Calculated properties

We ran PET-OMat-S (machine-learned potential) on monoclinic RbKH₄N₂ (Pm) and found that its volume is 15.0 Å³/atom. When tetragonal Sr₂TiHfO₆ (I4/m) is calculated with PBEsol (remark: doubtful), the hole mass (harmonic mean over directions) is 1.827 m_e. When Ti2Ag (I4/mmm) (at 3 GPa) is calculated with PBE+D2, the density of states within about 0.2 eV of the Fermi level is 0.722 states/eV per atom and the mean Fermi velocity is 3.289 10⁵ m/s. When hexagonal tungsten disulfide (P6₃/mmc) (+2.4% biaxial strain in the (0001) plane) is calculated with LDA, the mean electron effective mass is 0.42 m_e. When rhombohedral NaAgClBr (R3m) is calculated with HSE06@PBE, the theoretical smallest direct gap is 3.639 eV. We ran SevenNet-l3i5 (machine-learned potential) on Sn5Si3 (P3m1) (remark: without LO-TO splitting) and found that its highest zone-center phonon frequency is 378 cm-1. When trigonal Ga₂AlAs₂Sb (P3m1) is calculated with r2SCAN, the elastic constant C33 is 138.5 GPa, the elastic constant C44 is 36.28 GPa, the Poisson's ratio (Hill average) is 0.243, the Vickers hardness (empirical estimate) is 6.251 GPa, the longitudinal speed of sound in a polycrystal is 5.001 km/s and the transverse speed of sound in a polycrystal is 2.913 km/s. We ran PBEsol on triclinic NbMo₃ (P-1) and found that its density of states within about 0.4 eV of the Fermi level is 0.526 states/eV per atom and its energy relative to the P2/m order is -6.678 meV/atom.